* SrPd6In6 [C2/m], neutral In vacancy (site 1 of 3), 26-atom cell: DFT-r2SCAN average DOS within approximately ±0.4 eV of the Fermi level 0.425 states/eV per atom
* PtPd12Bi3 [P4/mmm, no. 123], point defect V_{Pd} (q = 0) (site 3 of 5), 32-atom cell: DFT-PBEsol average DOS within approximately ±0.4 eV of the Fermi level 0.760 states/eV per atom
* FeCo4Ga3 [P4/mmm, no. 123], point defect Cu_{Fe}, 1 in 4: DFT-r2SCAN (remark: doubtful) average DOS within approximately ±0.4 eV of the Fermi level 0.466 states/eV per atom, spin polarisation near the Fermi level -18.62 %, M_tot per cell 14.62 μB, largest local spin magnetic moment μ_spin 3.073 μB
* In4Ga4N7As [Pm], Cd substituting for Ga (site 2 of 4), 25% Cd: DFT-PBEsol average DOS within approximately ±0.4 eV of the Fermi level 0.106 states/eV per atom
* La6CO5 [C2/m], neutral H interstitial, 36-atom cell: TM average DOS within approximately ±0.4 eV of the Fermi level 0.349 states/eV per atom
* SrPt2B [P3212, no. 153], point defect C_{B}, 1 in 9: DFT-r2SCAN average DOS within approximately ±0.4 eV of the Fermi level 0.327 states/eV per atom
* BaSrZn2 [P4/mmm]: r²SCAN+D4+SOC average DOS within approximately ±0.4 eV of the Fermi level 0.741 states/eV per atom
* Mg4Y5Ag [P4/mmm, no. 123], point defect La_{Y} (site 3 of 3), 1 in 20: DFT-r2SCAN average DOS within approximately ±0.4 eV of the Fermi level 0.933 states/eV per atom